Simulation summary

DFT-r2SCAN run on intermetallic Rh3In11 (space group Pm) finished: ρ = 7.78 g/cm³, cohesive energy Ec = 3.35 eV/atom, DOS(EF) = 0.32 per eV per atom
DFT-r2SCAN run on Hf6Pd7Al16 (space group Fm-3m) finished: ρ = 8.00 g/cm³, energy relative to competing phases = -30 meV/atom, cohesive energy Ec = 5.04 eV/atom, DOS(EF) = 0.22 per eV per atom
DFT-r2SCAN run on LiCaPO4 (space group P31c) finished: ρ = 2.91 g/cm³, energy relative to competing phases = 4 meV/atom, cohesive energy Ec = 5.55 eV/atom
DFT-r2SCAN run on HgCdS2 (space group P3m1) finished: ρ = 6.09 g/cm³, energy relative to competing phases = 19 meV/atom, cohesive energy Ec = 2.37 eV/atom
DFT-r2SCAN run on Mn3Sb (manganese antimonide) (space group Cmcm) finished: ρ = 6.59 g/cm³, energy relative to competing phases = -6 meV/atom, cohesive energy Ec = 3.19 eV/atom, DOS(EF) = 0.58 per eV per atom
DFT-r2SCAN run on W2Re3Co3B4 (tungsten rhenium cobalt boride) (space group Pm), ISPIN = 1 finished: ρ = 15.16 g/cm³, cohesive energy Ec = 6.67 eV/atom, DOS(EF) = 0.505 per eV per atom
DFT-PBE run on PaB4 (space group P4/mbm) finished: ρ = 9.02 g/cm³, energy relative to competing phases = -153 meV/atom, cohesive energy Ec = 7.02 eV/atom, DOS(EF) = 0.52 per eV per atom
DFT-r2SCAN run on intermetallic PdCuBe2 (space group P4/mmm), ISPIN = 1 finished: ρ = 7.50 g/cm³, cohesive energy Ec = 4.21 eV/atom, DOS(EF) = 0.26 per eV per atom